{"compound": "La6In2Al", "space_group": "P-62m", "system": "(10-10) surface, 7.3 Å film", "method": "HSE06", "remark": "doubtful: it includes the strain energy of another functional's geometry", "specific surface energy [J/m2]": 0.87}
{"compound": "TaCrMo4C4", "space_group": "P2/m", "method": "PBEsol", "net magnetization [μB/atom]": 0.09}
{"compound": "Mn-Fe-Pt-Pd compound Mn3Fe6Pt2Pd", "space_group": "No. 25", "system": "Al substitutional on Pt (AlPt) (next to 6 Fe, 6 Mn, 1 Pd and 1 Pt), 1 of 4 replaced", "method": "r2SCAN", "a [Å]": 4.128, "b lattice parameter [Å]": 4.176, "unit-cell edge length c [Å]": 9.354, "mean dopant-site bond length (CN = 14) [Å]": 2.770, "relative change in volume per atom [%]": -1.455}
{"compound": "LaAg2O4 (lanthanum silver oxide)", "space_group": "No. 88", "system": "neutral native O interstitial (O_i), 28-atom supercell", "method": "r2SCAN", "mean density of states in a window of roughly ±0.4 eV centred on EF [states/eV per atom]": 0.388}